{"compound": "α-cristobalite SiO2(101) with a single-silanol density of 4.9 nm⁻²", "system": "reaction Sn-O-H* + ZnEt2 → Sn-O-ZnEt* + C2H6 (next cycle's ligand exchange; following O-H* + SnCl4 → O-SnCl3* + HCl and then O-SnCl3* + H2O → O-SnCl2(OH)* + HCl and then O-SnCl2(OH)* + H2O → O-SnCl(OH)2* + HCl and then O-SnCl(OH)2* + H2O → O-Sn(OH)3* + HCl; the grafted Sn is bonded to one O and one OH of the surface), cell area 1.63 nm²", "method": "r2SCAN+rVV10", "remark": "the starting surface has a lower form; charges from the smooth valence density", "Bader charge of the reacting O atom at the transition state [e]": -1.21, "Bader charge of the reacting H atom at the transition state [e]": 0.42, "Bader charge of the reacting Zn atom at the transition state [e]": 0.93, "Bader charge of the reacting C atom at the transition state [e]": -0.41}